Calculated properties

Task: estimate the r²SCAN result for CaMg₉Pt₂ intermetallic [I4₁/amd, no. 141].
Answer: absorption of a small sphere in water (400 to 700 nm) 22 μm²/μm³ and absorption of a small sphere in water (700 to 1350 nm) 3.0 μm²/μm³

Q: What does r²SCAN give for Sc6AlSn2 [P-62m]?
A: The absorption of a small sphere in water (400 to 700 nm) is 18 μm²/μm³ and the absorption of a small sphere in water (700 to 1350 nm) is 4.2 μm²/μm³.

Q: What does r²SCAN give for Mg₈Ir₂Sn intermetallic [Immm, no. 71]?
A: The absorption of a small sphere in water (400 to 700 nm) is 17 μm²/μm³ and the absorption of a small sphere in water (700 to 1350 nm) is 5.2 μm²/μm³.

Q: What does r²SCAN give for CaLaPt intermetallic [Amm2, no. 38]?
A: The absorption of a small sphere in water (400 to 700 nm) is 28 μm²/μm³ and the absorption of a small sphere in water (700 to 1350 nm) is 7.2 μm²/μm³.

Q: What does r²SCAN+rVV10 give for Y6Si2Te3Se [C2/m]?
A: The absorption of a small sphere in water (400 to 700 nm) is 15 μm²/μm³ and the absorption of a small sphere in water (700 to 1350 nm) is 8.8 μm²/μm³.

Task: estimate the r²SCAN result for Mg₂RhPd intermetallic [P4/mmm, no. 123].
Answer: absorption of a small sphere in water (400 to 700 nm) 21 μm²/μm³ and absorption of a small sphere in water (700 to 1350 nm) 5.3 μm²/μm³

Q: What does r²SCAN give for Zr3Co2Si7 [P2/m]?
A: The absorption of a small sphere in water (400 to 700 nm) is 13 μm²/μm³ and the absorption of a small sphere in water (700 to 1350 nm) is 4.0 μm²/μm³.

Q: What does r²SCAN give for the yttrium ruthenium rhodium boride YRu₂RhB₂ [Cmmm, no. 65]?
A: The absorption of a small sphere in water (400 to 700 nm) is 14 μm²/μm³ and the absorption of a small sphere in water (700 to 1350 nm) is 5.4 μm²/μm³.

Q: What does r²SCAN give for ditantalum silicide (Ta₂Si) [I4/mcm, no. 140]?
A: The absorption of a small sphere in water (400 to 700 nm) is 11 μm²/μm³ and the absorption of a small sphere in water (700 to 1350 nm) is 5.3 μm²/μm³.

Q: What does r²SCAN give for Cu₂PtGa intermetallic [Pmmn, no. 59]?
A: The absorption of a small sphere in water (400 to 700 nm) is 23 μm²/μm³ and the absorption of a small sphere in water (700 to 1350 nm) is 3.8 μm²/μm³.

Task: estimate the r²SCAN result for GdCuAl intermetallic [P-62m, no. 189].
Answer: absorption of a small sphere in water (400 to 700 nm) 17 μm²/μm³ and absorption of a small sphere in water (700 to 1350 nm) 5.0 μm²/μm³

Task: estimate the r²SCAN result for the lanthanum yttrium sulfide LaY₂S₄ [Cmcm, no. 63].
Answer: absorption of a small sphere in water (400 to 700 nm) 3.9 μm²/μm³ and absorption of a small sphere in water (700 to 1350 nm) 16 μm²/μm³